Compound & Case & Method & Bader charge of the Al atom [e] & Summed ligand Bader charge [e] & Δz(Al), outward positive [Å] & Length of the shortest bond between Al and a surface atom [Å] & Nb(Al–surface), remaining \\
\hline
pristine α-Al2O3(0001) & top Al atom (originally bonded to 3 O) carrying 1 hfac (the surface has 1 H on its O atoms), cell area 1.37 nm² & r2SCAN+rVV10 & 2.58 & -0.93 & 0.38 & 1.72 & 3 \\